Simulation summary

Task: estimate the PBEsol result for B1 In2 P3 (I-4m2) (remark: without LO-TO splitting).
Answer: highest optical phonon frequency at Γ 604 cm-1